DFT results

With r2SCAN+rVV10, we obtain for CuMnP2Se6 [C2] an electrons per atom (filled shells, Cu 3d) of 9.7, a band centre from the Fermi level (filled shells, Cu 3d) of -2.36 eV, an electrons per atom (filled shells, Mn 3d) of 5.3, a band centre from the Fermi level (filled shells, Mn 3d) of -3.30 eV, an electrons per atom (filled shells, P 3p) of 3.0 and an electrons per atom (filled shells, Se 4p) of 4.5. Calculations on Cu2CoF6 [P-1] with r2SCAN+U yield an electrons per atom (filled shells, Cu 3d) of 9.1, a band centre from the valence band top (filled shells, Cu 3d) of -3.84 eV, an electrons per atom (filled shells, Co 3d) of 7.1, a band centre from the valence band top (filled shells, Co 3d) of -2.08 eV, an electrons per atom (filled shells, F 2p) of 5.7 and a band centre from the valence band top (filled shells, F 2p) of -3.95 eV.